First-principles data

1. amorphous InGaZnO4 of low density (4.75 g/cm³), Ga atom (bonded to 4 O; 3.34 Å from the defect) at interstitial H (charge +1; as a hydroxyl; nearest metals In at 2.5 Å, In at 2.5 Å, Zn at 2.6 Å, In at 2.7 Å and In at 2.7 Å): HSE06 on r²SCAN geometries (remark: such values missed their lab check; a learned potential made the glass) ⁷¹Ga QCC (C_Q) -10.7 MHz